Computed values

AgCsRbSb in P2₁/m, #11
functional: HSE06 hybrid DFT
theoretical band gap E_g: 1.70 eV

CuGaIrZn in I-4m2, #119
functional: r2SCAN meta-GGA
softest optical mode frequency at q = 0 (negative if unstable): 88.04 cm⁻¹

Co₄Rh in I4/m, #87
functional: DFT (PBEsol)
net spin moment: 1.51 μB per atom

Sr2Ag2PAs in P-6m2, at 4 GPa
functional: TM
theoretical band gap E_g: 0.19 eV

CuNi₂Sc₃ in P4/mmm, #123
functional: MACE-MPA-0 (machine-learned potential)
remark: without LO-TO splitting
ω_max(Γ): 203 cm⁻¹

CuRu₃V₂ in P4/mmm, #123
functional: HSE06 hybrid DFT
density of states within about 0.2 eV of the Fermi energy: 0.261 states/eV per atom
arithmetic mean of the Voigt and Reuss shear moduli: 124.9 GPa
polycrystalline Young's modulus (Hill): 322.6 GPa
c11: 452.1 GPa
c12: 206.8 GPa
c13: 166.9 GPa

Al₂NiSc in P4/mmm, #123
functional: DFT (PBEsol)
ρ_calc: 4.267 g/cc
mean NN distance: 2.746 Å
Sc–neighbour distance averaged over the 8 closest atoms: 2.779 Å
Ni–neighbour distance averaged over the 8 closest atoms: 2.779 Å

Al₂AsGaP₂ in I-4m2, #119, (001) biaxial strain, ε = +1.5%
functional: PET-OMAD-S (machine-learned potential)
strain energy: 3.207 meV atom⁻¹
direction-averaged in-plane stress σ_ip (positive for tension): 1.599 GPa

CsO₈RbSrTe₂ in R3m, #160
functional: SevenNet-l3i5 (machine-learned potential)
V/N: 20.0 Å3/atom

Mg₃SeTe₃Zn in Cm, #8, (100) biaxial strain, ε = -1.5%
functional: r2SCAN meta-GGA
V/N: 30.0 Å3/atom

PbPd₅ in R32, #155
functional: MACE-MPA-0 (machine-learned potential)
softest optical mode frequency at q = 0 (negative if unstable): 60.89 cm⁻¹

magnesium selenate in Pmn2₁, #31
functional: r2SCAN meta-GGA
theoretical min. direct gap: 4.379 eV